Computed values

hybrid DFT (HSE06) gives OSTi [F-43m] a calculated band gap E$_{g}$ of 0.96 eV.